Task: estimate the r2SCAN on HSE06 geometries result for Sr on Hf's site next to a vacancy of O in monoclinic HfO2 (P21/c) (charge +1, spin 1/2, on the O site with 3 Hf at a mean 2.08 Å, about C1 symmetry) (remark: this charge is never the stable one).
Answer: net spin on all the Hf atoms -0.04 electrons, net spin on all the O atoms 1.03 electrons and net spin on all the Sr atoms 0.01 electrons